We ran GGA-PBEsol on Ca2PdCuP2 (P-6m2) (+2% biaxial strain in the (0001) plane) and found that its density of states within about 0.2 eV of the Fermi level is 0.322 states/eV per atom, its energy relative to the unstrained cell is 11.02 meV/atom and its mean in-plane stress, positive in tension is 4.576 GPa.

When NiPdSi (P4/nmm) is calculated with GGA-PBEsol, the density of states within about 0.2 eV of the Fermi level is 0.136 states/eV per atom, the shear modulus (Hill average) is 77.51 GPa, the Young's modulus (Hill average) is 206.9 GPa, the elastic constant C11 is 262.7 GPa, the elastic constant C12 is 186.6 GPa and the elastic constant C13 is 154.6 GPa.

We ran GGA-PBEsol on MgHfTe2 (P63/mmc) and found that its density of states within about 0.2 eV of the Fermi level is 0.074 states/eV per atom, its shear modulus (Hill average) is 34.80 GPa, its Young's modulus (Hill average) is 89.65 GPa, its elastic constant C11 is 102.7 GPa, its elastic constant C12 is 42.84 GPa and its elastic constant C13 is 58.43 GPa.

We ran LDA on AgHfF6 (R-3) (remark: doubtful: a missing or small moment may come from starting with too little spin, or none) and found that its density of states within about 0.2 eV of the Fermi level is 0.957 states/eV per atom.

We ran HSE on Al3Cu2Pt3Ir (Pmm2) and found that its density of states within about 0.2 eV of the Fermi level is 0.284 states/eV per atom.

We ran r²SCAN+SOC on Al2Ag5 (I4/mmm) (at 5 GPa) and found that its density of states within about 0.2 eV of the Fermi level is 0.213 states/eV per atom.

When ordered Hf0.5Ti0.5Au (C2/m) (uniaxial [100] strain of +3.6%, laterally clamped) is calculated with GGA-PBEsol (remark: doubtful: it relaxed to a cell whose proportions differ from the given one's by over 8%), the density of states within about 0.2 eV of the Fermi level is 0.826 states/eV per atom, the spin polarisation near the Fermi level is 14.86 %, the largest spin moment on one atom is 0.897 μB, the energy relative to the unstrained cell is 14.44 meV/atom and the uniaxial stress, positive in tension is 6.910 GPa.

When Pb2Fe2Ca2C (C2/m) is calculated with r²SCAN, the density of states within about 0.2 eV of the Fermi level is 0.527 states/eV per atom.